[a test of r²SCAN+U's magnetic order (no splitting calculated)] FeVSiO5 (C2/c): mean altermagnetic splitting in HSE06 = 0.000 eV
[r²SCAN+U] gamma-LiV2O5: formation energy = -2.44 eV per atom
[r²SCAN+rVV10] LiMnAs (P4/nmm): density = 4.23 g/cm³, cohesive energy = 3.41 eV/atom; vs experiment: density 4.02 g/cm³ (LiMnP type, measured density)
[DFT (r2SCAN)] MnGeIrO6 (P-421m): formation energy = -1.56 eV per atom
[DD-r²SCANH with spin-orbit coupling] LuYO2I2 (R3m): excess of the least direct gap over the band gap by DD-r2SCANH = 0.05 eV
[hybrid DFT (HSE06)] K2Tl8Se5 (I422): calculated least direct gap = 0.51 eV
[r²SCAN+U] Cd3Cr2O6 (C2/m): volume = 12.0 Å³ per atom
[r²SCAN+U] Bi2ZnTiO6 (I4mm): volume = 13.3 Å³ per atom